## InAlO3 (R3m)
LDA results
remark: doubtful: it includes the strain energy of another functional's geometry
energy of formation: -2.60 eV per atom

## Ga3AlNAs3 (Pm), biaxially strained by +1% in the (001) plane
PBEsol results
remark: without LO-TO splitting
top optical phonon: 500 cm⁻¹

## Sc2VZnN (P4/mmm)
r2SCAN results
calculated band gap: 0.00 eV

## YV2Ga2 (I4/mmm)
HISS results
density of states within about 0.2 eV of the Fermi level: 0.669 states/eV per atom